* amorphous InGaZnO4, O atom (bonded to 1 In, 1 Ga and 1 Zn at 1.84 to 2.08 Å), defect-free, quenched sample 7: LAK on r²SCAN geometries (remark: such values missed their lab check; a learned potential made the glass) ¹⁷O quadrupole coupling C_Q (eQV_zz/h) 3.57 MHz